{"formula": "BiCrMg₂", "sg": "Cmcm, orthorhombic", "xc": "r2SCAN+rVV10", "volume per atom [Å³/atom]": 21.5}